Simulation summary

According to B2GP-PLYP-D3(BJ)//ωB97X-D3(BJ), the gas-phase ion-pair formation e⁻ + GeH2(NMe2)2 → GeH2(NMe2)⁻ + NMe2⁺ (rearranged) + e⁻ (remark: not checked against measurements) has a thermodynamic threshold (T = 0 K) of 7.32 eV.
At the r2SCAN level, V_Ga + H near the Al2SiO5/GaN(0001) interface (3.5 Å inside GaN from interface 1, Al2SiO5/GaN on the (0001) Ga face) (remark: one site in one model; the defect moves or rebonds away from this site; includes a wider rearrangement of the stack; the same calculation in HSE06 missed its lab check) shows an energy of the +2/-1 transition level relative to the valence-band edge of GaN of 0.97 eV.
According to r2SCAN, the point defect Sn_S in zinc-blende ZnS (F-43m, cubic) (remark: the spin is unsure) has a number of unpaired electrons in the +4 charge state of 0.0, a number of unpaired electrons in the 0 charge state of 2, a number of unpaired electrons in the -1 charge state of 1, a number of unpaired electrons in the -2 charge state of 0.0, a local magnetic moment on the Sn atom in charge state 0, within its PAW sphere of 0.57 μ_B and a local magnetic moment on the Sn atom in charge state -1, within its PAW sphere of 0.28 μ_B.
According to r2SCAN on HSE06 geometries, Al on Sn's site next to In on Sn's site in rutile SnO2 (P42/mnm) (charge -1, spin 1/2, about Cs symmetry, nucleus: In with 6 O at 2.11 to 2.31 Å, part of the defect, 2.31 Å from the atom with the most spin) (remark: the isotropic part lacks core polarization) has an A_iso(¹¹⁵In) of -54.6 MHz and an anisotropic ¹¹⁵In hyperfine interaction constant b (A∥ = a + 2b) of -2.14 MHz.
At the r2SCAN level, polar orthorhombic (Pca21) Hf0.5Zr0.5O2 with Sn on 6.25% of the cation sites ((001) film at 0% biaxial strain, one quasi-random Hf15Zr15Sn2O64 cell, uniform polarization reversal with oxygen crossing the cation planes, through Pbcm) (remark: the same calculation in r2SCAN+rVV10 missed its lab check; real films switch at far lower fields) shows an ideal coercive field from the steepest point of the switching energy profile, forward of 16.1 MV/cm and an Ec,int from the path's maximum slope, backward direction of 16.1 MV/cm.
At the r2SCAN+rVV10 level, m-ZrO2 (space group P21/c) with substitutional V at 12.5% of cation sites and N at 6.25% of anion sites (stress-free, Zr28V4O60N4 SQS supercell, one configuration) (remark: not checked against measurements; the polar phase is strongly distorted; a more distorted form of the stress-free polar phase is lower) shows a total energy relative to the ferroelectric orthorhombic phase (Pca21) of -19.2 meV per formula unit.
According to DD-RSH-CAM, the point defect Ga_Nb in ζ-niobium pentoxide has an off-center displacement of Ga (charge state 0) of 0.31 Å.
At the r2SCAN ΔSCF level, an O atom (neighbours Zn at 1.95 Å (which has 4 O), Zn at 1.97 Å (4 O), Zn at 2.01 Å (4 O), Ga at 2.05 Å (3 O); 2.4 Å from the defect) at an O vacancy holding one H (charge -1; as H on metal; the missing O was bonded to 2 Ga and 1 Zn; nearest metals Ga at 1.4 Å, Ga at 1.6 Å, Zn at 1.7 Å, Zn at 3.2 Å and Zn at 3.3 Å) in amorphous Ga-Zn oxide (Ga:Zn = 1:5) (remark: not checked against measurements; a learned potential made the glass; it may ionize in a larger cell; metals trap two of the electrons, and in HSE06 such forms are almost never as stable as charge +1; without the cell's charged background, about 0.2 eV higher per unit of positive charge) shows an oxygen 1s core-level binding energy minus its mean value in the film without defects of -0.33 eV.
At the r2SCAN level, an In atom (neighbours O at 2.05, 2.08 and 2.11 Å; H at 2.17 Å; nearest metal Zn at 2.68 Å; 1.96 Å from the defect) with the most spin in its sphere at an O vacancy holding one H (charge 0; as H on metal; the missing O was bonded to 2 In, 1 Ga and 1 Zn; nearest metals Ga at 1.8 Å, In at 2.0 Å, In at 2.5 Å, Zn at 2.6 Å and In at 3.2 Å) in low-density amorphous InGaZnO4 (5.53 g/cm³) (remark: not checked against measurements; a learned potential made the glass; this method's Ga and In couplings were 30 to 70% too small in two measured radicals; the isotropic part lacks core polarization; this form is never the stable one in HSE06) shows a ¹¹⁵In hyperfine tensor average (Axx + Ayy + Azz)/3 of 4265 MHz, a principal value of A(¹¹⁵In) with the smallest magnitude of 4166 MHz, a principal hyperfine parameter Aii of ¹¹⁵In (second largest in magnitude) of 4171 MHz and a principal value of A(¹¹⁵In) with the largest magnitude of 4457 MHz.
At the PBEsol on r2SCAN+rVV10 geometries level, rock-salt MgO with 1 Ti for Mg and 2 Li for Mg in 16 formula units (lowest arrangement found, stress-free, space group I4/mmm, pseudocubic axes a ≤ b ≤ c) (remark: not checked against measurements) shows a mean Ti Born charge Z* parallel to a of 4.87 e, an avg. Ti Born effective charge (BEC, bb component) of 4.70 e, a ⟨Z*cc⟩ of Ti of 4.70 e, a mean O Born charge Z* parallel to a of -2.08 e, an avg. O Born effective charge (BEC, bb component) of -2.04 e and a ⟨Z*cc⟩ of O of -2.04 e.
According to r2SCAN ΔSCF, a Si atom (bonded to 2 O at 1.63 to 1.70 Å and 2 N at 1.64 to 1.76 Å; bonded to the added N; 2.1 Å into the amorphous SiO2 from the electrode's outer plane) at N on O's site (1.9 Å into the amorphous SiO2 from the electrode's outer plane) in a stack of a-SiO2 between two TiN(001) contacts (1.7 extra O/nm²) (remark: atoms' shifts narrowly missed their lab check; one small model of the interface; the frozen core made Si's shifts 12% too large in test molecules) has a Si 2p CLS vs. the same atom with the defect absent of -1.01 eV.
At the PBEsol on rescaled r2SCAN geometries level, interstitial O in NiSi (Pnma) (another low site, O next to 2 Si and 1 Ni, 1.32 Å from the nearest ideal Si site) (remark: not checked against measurements) shows a ΔE without ZPE vs. the lowest-energy r2SCAN site (O next to 1 Si and 3 Ni) of 0.09 eV.
At the LAK on r2SCAN geometries level, a Zn atom (neighbours O at 1.93, 2.04 and 2.11 Å; H at 1.70 Å; nearest metal Zn at 2.73 Å; 1.7 Å from the defect) at an O vacancy holding one H (charge +1; as H on metal; the missing O was bonded to 1 In and 2 Zn; nearest metals Zn at 1.9 Å, In at 1.9 Å, Zn at 2.4 Å, In at 3.4 Å and In at 3.5 Å) in a-InZnO (In:Zn = 2:1) (remark: such values missed their lab check; a learned potential made the glass) shows a ⁶⁷Zn C_Q of 20.2 MHz and an asymmetry parameter η of the electric field gradient tensor of 0.62.
At the r2SCAN+rVV10 level, the band of the bend of CH bonded to two C and three Mo (mixed with the C-C stretch of C bonded to three C and Mo; the 4th highest in wavenumber of 4 such; one mode per cell) at the reacting site after the step Pt(MeCp)Me3 → Pt(MeCp)Me2* + Me* on pristine Mo(110) (in-plane cell area of 1.1 nm²) (remark: other bonds also changed, which the equation doesn't show; the product may have lower forms) shows a contribution of the assigned motion to the band of 39 %.
According to rev-vdW-DF2, the band of the Si-H stretch of SiH2 bonded to three Ir (the lower in wavenumber of 2 such; one mode per cell) at the reacting site before the step SiH3* → SiH2* + H* (earlier: SiH4 dissociates at its bond to H) on bare Ir(111) (1.0 nm² cell) (remark: such values missed their lab check in r2SCAN+rVV10; one H had left the Si atom beforehand, which the equation doesn't show) has a harmonic vibrational wavenumber ν̃ of 2083 cm-1.
According to transition-state theory on PBEsol with r2SCAN+rVV10's prefactor, a single Al adatom on Al(111) with a 3:1 Al:Zr mixed surface layer (remark: not checked against measurements; the added element's arrangement is assumed) has a Γ_hop per path in the easiest direction at 25 °C of 1.5e+10 s⁻¹, a Γ_hop per path in the easiest direction at 100 °C of 4.8e+10 s⁻¹ and a Γ_hop per path in the easiest direction at 250 °C of 1.8e+11 s⁻¹.
At the r2SCAN on HSE06 geometries level, the N_O-Mg_Zr complex in monoclinic zirconia (charge +2, spin 1/2, on the O site with 3 Zr at a mean 2.09 Å, about C1 symmetry, nucleus: Zr with 7 O at 2.04 to 2.47 Å, 3.54 Å from the atom with the most spin) shows a CQ(⁹¹Zr) of -47.6 MHz and a net unpaired spin inside the atomic Voronoi polyhedron of 0.004 electrons.
At the RPBE on rescaled r2SCAN geometries (VASP) level, As replacing Ag at the coherent twin interface with (111) twin plane in cubic silver (Ag) (Fm-3m, cubic) (ΔE = E(site) − E(bulk site)) (remark: not checked against measurements) shows a segregation energy in a hexagonally stacked layer 0.0 Å from the fault centre of -0.013 eV and a site energy ΔE in a cubic (ABC) stacking environment, 2.4 Å from the central plane of the planar defect of -0.006 eV.
According to r2SCAN, the point defect Zr_Al in alpha-alumina (R-3c, rhombohedral) (total spin moment of 0 μB in the +1 charge state and 1 μB in the 0 charge state) (remark: such energies were too low in their lab check) has a vertical emission energy for recombination of a conduction band electron with the defect in charge state +1 of 0.63 eV, a vertical defect-to-conduction-band transition energy, initial charge 0 of 2.89 eV, a vertical emission energy for radiative hole capture at charge state 0 of 4.27 eV and a vertical absorption energy for exciting a valence band electron to the defect at charge +1 of 6.52 eV.
At the PBEsol level, tetragonal titanium trialuminide (TiAl3) (I4/mmm, tetragonal) (D0₂₂, (010)[100] shear, other stress components relaxed) shows a τ_true at shear strain γ = 1.4% of 1.88 GPa, a τ_true at shear strain γ = 3.5% of 4.68 GPa, a τ_true at shear strain γ = 7% of 9.12 GPa, a τ_true at shear strain γ = 10.5% of 13.1 GPa, a τ_true at shear strain γ = 14% of 16.4 GPa and a τ_true at shear strain γ = 17.5% of 18.8 GPa.
According to harmonic transition-state theory on r2SCAN+rVV10//rev-vdW-DF2, *MoCl4 + *SiCl3 → *MoCl3 + *SiCl4 on Si-terminated Mo5Si3(110) (remark: the same calculation in rev-vdW-DF2 missed its lab check on barriers; a bond is so stretched that an adsorbate may be little more than its pieces; close to its periodic image, so may depend on the cell's size; the barrier may be far too high, as the path may not begin at the reactant's lowest pose; the path's real top is probably higher; only an estimate, as no saddle converged) has a log10 of the forward rate coefficient in s⁻¹ per surface site at 200 °C, for unit coverages of the reactants of -8.9, a log10 of the forward rate coefficient in s⁻¹ per surface site at 300 °C, for unit coverages of the reactants of -5.1 and a log10 of the forward rate coefficient in s⁻¹ per surface site at 400 °C, for unit coverages of the reactants of -2.4.
At the HISS level, a Si vacancy with added 2 H near the interface of nitrided SiO2 on 4H-SiC(11-20) (2.2 Å into the 4H-SiC from interface 1) (remark: one site in one model; the defect moves or rebonds away from this site; includes a wider rearrangement of the stack; a broken-symmetry spin state; not checked against measurements) shows a reaction energy ΔE for passivation with H2 molecules as the atom reservoir (ΔE < 0 if exothermic, EF at midgap in 4H-SiC) of -3.51 eV.
According to ωB97M-V/SMD//B3LYP-D4, Si(OH)3-SiH2PH2(aq) (before the bond indicated by the dash is attacked) has a bond order (Wiberg) of the Si–Si linkage to the departing fragment of 0.87, a charge of the central Si in Knizia's intrinsic atomic orbital scheme of 1.57 e, a net atomic charge of the leaving Si from IAO population analysis of 0.27 e, an orbital energy of the HOMO of -9.053 eV and a LUMO eigenvalue (state may have diffuse character) of 0.710 eV.
According to HSE06 ΔSCF, an In atom (bonded to 5 O at 2.04 to 2.37 Å; 2.9 Å from the defect's centre; 2.2 Å into the amorphous InGaZnO4 from the interface) at a Ga vacancy with added H (charge 0; 2.8 Å into the amorphous InGaZnO4 from the interface) in a stack of SiO2 on InGaZnO4 (both amorphous) (remark: atoms' shifts narrowly missed their lab check; one small model of the interface; includes a wider rearrangement of the stack) has an In 3d CLS vs. mean BE inside defect-free a-InGaZnO4 of 0.52 eV.
At the HSE06 level, a Si dangling bond (backed by two Si and one Ge) with added H near the interface of nitrided SiO2 on Si0.75Ge0.25(110) strained to Si (1.0 Å from interface 2 on the Si0.75Ge0.25 side) (remark: one site in one model; shallow levels aren't counted; a lower structure may be missing) shows an equilibrium defect charge state across the full band gap of Si0.75Ge0.25 of 0.00 e.
According to r2SCAN with HSE06 band edges, Br on O's site in alpha-quartz GeO2 (P3121) (with the pure elements as reservoirs) (remark: not converged with the cell's size; not checked against measurements) has a defect formation enthalpy with the Fermi energy at midgap of 2.57 eV and a stable charge state q at midgap EF of 1 e.
According to r2SCAN with semicore states, an O atom (bonded to 4 In at 2.13 to 2.29 Å) in amorphous In2O3 (a-In2O3) (no defects, quench #6) (remark: such values missed their lab check; a learned potential made the glass) has a NQCC C_Q for ¹⁷O of -0.97 MHz.
At the level of a mean-field microkinetic model on optB88-vdW//rev-vdW-DF2 (worse than guessing on published processes), thermal Ru ALD (precursor: Ru(DMPD)2, reactant gas: H2O, substrate: Ru(10-15)) (doses: 10 Pa for 2 s then 100 Pa for 10 s, with 5 s purges, dmpd: 2,4-dimethylpentadienyl) (remark: this model missed its lab check; every site acts as a step edge in the model; the precursor already loosens a ligand as it lands; the model has no sink for the precursor's carbon, so any that stays limits growth; no sign that the precursor is stable) shows a highest temperature of the ALD window, scanned from 50 to 400 °C of 400 °C.
According to r2SCAN+rVV10 on r2SCAN geometries, an excess Ir atom in non-crystalline Ga2O3 (charge q = -1, EF − E_VBM = Eg/2, mean of the per-cell minimum-energy sites) (remark: not checked against measurements; a learned potential made the glass; charge or spin leaves the guest in some cells) has a solution energy referenced to bulk Ir of 4.00 eV and a formation energy with μ_Ir set to the energy of an isolated Ir atom of -3.58 eV.
At the PBE0-D3(BJ)/SMD//B3LYP-D4 with 12 explicit outer waters level, the reaction of [Zn(C6H5N3)(H2O)5]²⁺ with C6H5N3 in water to give [Zn(C6H5N3)2(H2O)4]²⁺ and H2O (ligand, in any protonation state: benzotriazole) (remark: the same calculation in ωB97M-V/SMD missed its lab check; the method's mean absolute error on like measurements is 3.3 log units; a structure keeps a stray imaginary mode) shows a log₁₀ K_bind (25 °C) of 3.8.
According to r2SCAN, an O atom (bonded to 2 Ga and 1 Zn; 2.89 Å from the defect) at an O vacancy (charge 0; the missing O was bonded to 1 In and 2 Ga; nearest metals Ga at 1.5 Å, In at 1.9 Å, Ga at 2.2 Å, Ga at 3.4 Å and Ga at 3.5 Å) in amorphous indium gallium zinc oxide with an atomic ratio of In:Ga:Zn = 3:2:1 (remark: not checked against measurements; a learned potential made the glass; with the core hole its sign may differ) has a ΔEB(O 1s, initial state) with respect to the pristine-film O average of 0.00 eV and an initial-state O 1s core-level binding energy shift relative to the same atom in the defect-free structure of -0.06 eV.
At the DD-PBE0 on HSE06 geometries level, the Mg_Al-Li_Al complex in 2H-aluminum nitride (charge 0, spin 3/2, about Cs symmetry, nucleus: N with 3 Al at 1.89 to 1.92 Å and 1 Li at 2.12 Å, 3.46 Å from the atom with the most spin, mean of 2 alike) shows a ¹⁴N isotropic hyperfine coupling constant of 6.10 MHz, a ¹⁴N anisotropic hyperfine constant b (A∥ = a + 2b) of 11.5 MHz, a ¹⁴N quadrupole coupling constant e²qQ/h of 5.57 MHz and a net unpaired spin inside the atomic Voronoi polyhedron of 0.735 electrons.